First-principles data

- cubic lead titanate (310) surface (Pm-3m), terminated by a half layer of O, with PbTiO beneath, from the bulk band edges: r2SCAN ionization energy 5.71 eV [experiment: PbTiO3 (P4mm): ionisation energy = 6.9 eV (valence band maximum relative to vacuum)]
- C6H8CdCl2N2 (P21/m), neutral Cd vacancy, cadmium chemical potential at its upper limit: r2SCAN+rVV10 defect formation energy 3.19 eV